Simulation summary

bare Ru(0001) versus amorphous Si3N4 with 4.3 NH2 and 4.3 NH per nm², initial uptake of bis(ethylcyclopentadienyl)ruthenium after the inhibitor trimethoxy(propyl)silane (100 Pa; a layer with a one-molecule gap in each cell wherever it stays), precursor at 10 Pa | transition-state theory on rev-vdW-DF2//r2SCAN+rVV10 (no better than guessing on published processes) (remark: this method missed its lab check on sticking probabilities; first steps on ideal surfaces, not a film's selectivity; one patch of a glass that a learned potential made; the slab has a lower form; this approach missed its lab check on selectivity; uptake on Si3N4 is rough) | log10 of the uptake rate on Ru(0001) over that on Si3N4 (150 °C): 24.3 | log10 of the uptake rate on Ru(0001) over that on Si3N4 (250 °C): 20.7 | log10 of the uptake rate on Ru(0001) over that on Si3N4 (350 °C): 18.2